DFT results

Formula & Space group & System & Method & Remark & Result \\
\hline
Ta6WMo & I4/mmm & - & N12 & - & electronic density of states near the Fermi level (within about 0.4 eV) 1.103 states/eV per atom \\
orthorhombic Al2InNiIr2Ti3 & Amm2, no. 38 & neutral vacancy on the Al sublattice (V(Al)), 27-atom cell & r2SCAN+rVV10 & - & electronic density of states near the Fermi level (within about 0.4 eV) 0.488 states/eV per atom \\
VGa2O4 & Imma & Mo substituting for V, 1 in 4 & r²SCAN & - & electronic density of states near the Fermi level (within about 0.4 eV) 0.078 states/eV per atom; total spin moment ms of the cell 0.094 μ_B; largest single-site spin moment (m_max) 2.273 μ_B; spin polarization near the Fermi level 36.06 % \\
monoclinic Ni5Co4Fe3 & P2/m, no. 10 & neutral Fe antisite on the Co site (Fe(Co)) (next to 1 Co, 4 Fe and 7 Ni), 24-atom cell & BEEF-vdW & - & electronic density of states near the Fermi level (within about 0.4 eV) 0.813 states/eV per atom; spin polarization near the Fermi level -52.03 %; total spin moment ms of the cell 35.73 μ_B; largest single-site spin moment (m_max) 2.687 μ_B \\
tetragonal Mg2BaSi2 & I4/mmm, no. 139 & - & OFR2 & - & electronic density of states near the Fermi level (within about 0.4 eV) 0.280 states/eV per atom \\
tetragonal CoTa2 & I4/mcm, no. 140 & Ta-site Cd (Cd(Ta)), 1 in 16 & GGA-PBEsol & - & electronic density of states near the Fermi level (within about 0.4 eV) 0.936 states/eV per atom \\
cubic Y3LaPo4 & Pm-3m, no. 221 & - & r²SCAN & - & electronic density of states near the Fermi level (within about 0.4 eV) 0.713 states/eV per atom \\
hexagonal Ga3IrTa2 & P63/mmc, no. 194 & neutral vacancy on the Ga sublattice (V(Ga)), 36-atom cell & HSE & doubtful: the average over energy may be far from the value at the Fermi level itself, and can even change the other way & electronic density of states near the Fermi level (within about 0.4 eV) 0.420 states/eV per atom \\
MnRhAsO & P4/nmm & neutral N interstitial, 32-atom cell & GGA-PBEsol & - & electronic density of states near the Fermi level (within about 0.4 eV) 0.336 states/eV per atom; spin polarization near the Fermi level 12.37 %; total spin moment ms of the cell 4.355 μ_B; largest single-site spin moment (m_max) 3.766 μ_B \\
MgCu6Si2 & P4/mmm & - & GGA-PBEsol & - & electronic density of states near the Fermi level (within about 0.4 eV) 0.292 states/eV per atom \\
trigonal Al4YMg & P-3m1, no. 164 & - & LDA & - & electronic density of states near the Fermi level (within about 0.4 eV) 0.474 states/eV per atom \\
triclinic Nb4GeSe8 & P-1, no. 2 & - & HSE12 & - & electronic density of states near the Fermi level (within about 0.4 eV) 0.341 states/eV per atom \\
monoclinic AlInSeS & Cm, no. 8 & - & MS2 & - & electronic density of states near the Fermi level (within about 0.4 eV) 0.080 states/eV per atom \\
Hf2MnIr & Fm-3m & - & r2SCAN+rVV10 & doubtful & electronic density of states near the Fermi level (within about 0.4 eV) 0.208 states/eV per atom \\
monoclinic Nb2PdSe6 & C2/m, no. 12 & - & rVV10 & - & electronic density of states near the Fermi level (within about 0.4 eV) 0.246 states/eV per atom \\
rhombohedral FeV3Ti2 & R-3m, no. 166 & - & GGA-PBEsol & - & electronic density of states near the Fermi level (within about 0.4 eV) 1.055 states/eV per atom; Voigt–Reuss–Hill shear modulus 64.02 GPa; E_Hill 172.3 GPa; second-order elastic constant C11 259.3 GPa; second-order elastic constant C12 131.2 GPa; second-order elastic constant C13 154.9 GPa \\